According to r²SCAN, silicon (space group No. 194) (hexagonal-diamond structure, in shear on (0001) along [1-100], other stresses relaxed) (remark: on a k-mesh that may miss the band edges) has a theoretical band gap at 17.5% shear strain of 0.00 eV, a theoretical band gap at 21% shear strain of 0.00 eV, a theoretical band gap at 24.5% shear strain of 0.00 eV, a theoretical band gap at 28% shear strain of 0.00 eV, a theoretical band gap at 31.5% shear strain of 0.00 eV and a theoretical band gap at 35% shear strain of 0.00 eV.

According to LAK with a full core hole on r²SCAN geometries, an O atom (neighbours In at 2.14 Å (which has 5 O), In at 2.19 Å (6 O), In at 2.28 Å (6 O)) in amorphous ternary oxide containing indium and gallium in a mole ratio of 3 to 1 (defect-free, quenched sample 6, 1 eV broadening, energy scale calibrated to ZnO's measured peak) (remark: not checked against measurements; a learned potential made the glass) has a peak absorption cross section at the oxygen K edge (1st peak out of 2) of 1.06 Mb and a peak absorption cross section at the oxygen K edge (2nd peak out of 2) of 1.03 Mb.

At the rev-vdW-DF2 level, the reaction Al(CH3)2Cl2* → Al(CH3)Cl2* + CH3* on Al-terminated Ni2Al3(10-11) (remark: this method puts whole depositions too far uphill) shows a reaction energy with each species adsorbed separately of -0.76 eV.

According to HSE06, lanthanum replacing aluminum neighboring calcium replacing aluminum in alpha-alumina (charge 0, spin 1/2, about C1 symmetry, nucleus: O with 4 Al at 1.85 to 1.99 Å, 2.58 Å from the atom with the most spin) has a ¹⁷O principal hyperfine coupling constant (smallest in magnitude) of 1.08 MHz, a ¹⁷O A-tensor eigenvalue of intermediate magnitude of 1.12 MHz, an oxygen-17 hyperfine interaction tensor eigenvalue farthest from zero of -10.4 MHz and a core spin-polarisation contribution to A_iso(¹⁷O) of 2.96 MHz.